Q: What does GGA-PBEsol give for WAu(110) surface (Pm-3m, no. 221) (film 13.6 angstroms in thickness)?
A: The surface energy per unit area is 0.3 J m⁻².